Computed values

formula; theory; remark; Y-Si distance (new bond in the first product) [Å]; Y-Si Mayer bond order (new bond in the first product); Hirshfeld charge on the Y in the first product [e]
the gas-phase silylation YCl3 + SiH2Cl2 → Y(SiHCl2)Cl2 + HCl; ωB97X-D3(BJ); "a species has a lower isomer; an atom bridges the metal and another atom in the product"; 2.79; 0.62; 0.68